Calculated properties

| crystal | symmetry | method | remark | magnetization M [μ_B/atom] | experiment |
|---|---|---|---|---|---|
| Mn2N (dimanganese nitride) | No. 136 | DFT (r2SCAN) | - | 0.00 | - |
| HgV2O6 (mercury(II) metavanadate) | No. 60 | DFT (r2SCAN) | - | 0.00 | - |
| Sn2NiTe3 | No. 143 | r2SCAN+rVV10 | the magnetic order is undecided | 0.03 | - |
| CoNi3 | Pmma | DFT (r2SCAN) | - | 1.01 | CoNi3 (Fm-3m): saturation moment per atom = 0.9 μB (extrapolated to 0 K and infinite field, magnetic induction) |
| NiLi | No. 187 | DFT-PBEsol | - | 0.00 | - |
| Li9MnFe6P8O32 | No. 6 | r2SCAN+U | the magnetic order is undecided | 0.11 | - |
| AlCdSrF7 | No. 18 | DFT (r2SCAN) | - | 0.00 | - |
| TbH3 | Pm-3n | DFT (r2SCAN) | 4f moments left out | 0.00 | - |
| RuPSe | No. 14 | r2SCAN+rVV10 | - | 0.00 | - |
| CuSi2 | No. 63 | DFT (r2SCAN) | - | 0.00 | - |
| ScZnCH | No. 166 | DFT (r2SCAN) | - | 0.00 | - |
| Al3HfSi | No. 59 | DFT (r2SCAN) | - | 0.00 | - |
| In5Gd3O12 | No. 157 | DFT (r2SCAN) | the magnetic order is undecided | 0.35 | - |
| MnP-type cobalt monophosphide | - | DFT-PBEsol | - | 0.00 | - |
| SnBe2Ag2S5 | No. 33 | r2SCAN+rVV10 | - | 0.00 | - |
| InTbSiO5 | No. 14 | r2SCAN+rVV10 | 4f moments left out | 0.00 | - |
| CsZnSb | P63/mmc | r2SCAN+rVV10 | - | 0.00 | - |
| NbSeF2 | No. 71 | r2SCAN+rVV10 | - | 0.00 | - |
| Mg4B3H4O6F | No. 5 | r2SCAN+rVV10 | - | 0.00 | - |
| Ga3S4 | No. 14 | r2SCAN+rVV10 | - | 0.00 | - |
| Mg3O2S | No. 12 | r2SCAN+rVV10 | - | 0.00 | - |
| Zn2CdTeSe2 | No. 44 | r2SCAN+rVV10 | - | 0.00 | - |
| BaGa2BiAs | P21/m | r2SCAN+rVV10 | - | 0.00 | - |
| Ir5TiSc2B2 | No. 127 | DFT (r2SCAN) | - | 0.00 | - |
| CrMoB2 | No. 109 | DFT (r2SCAN) | - | 0.00 | - |
| cubic caesium germanium iodide | No. 221 | DFT (r2SCAN) | - | 0.00 | - |
| Al6Fe16GeO32 | No. 1 | DFT (r2SCAN) | - | 1.16 | - |
| Mg5Si | No. 11 | DFT (r2SCAN) | - | 0.00 | - |
| SnSrO2 | No. 61 | r2SCAN+rVV10 | - | 0.00 | - |
| Fe9O15H4Br | No. 1 | r2SCAN+U+rVV10 | the magnetic order is undecided | 0.17 | - |
| WIr2O6 | No. 13 | B3LYP | - | 0.00 | - |
| Ag2TeO2 | No. 166 | r2SCAN+rVV10 | - | 0.00 | - |